crystal  case  theory  DOS near E<sub>F</sub> (about ±0.2 eV) [states/eV per atom]
TaS<sub>2</sub>  nanosheet  r2SCAN+D3(BJ)  0.514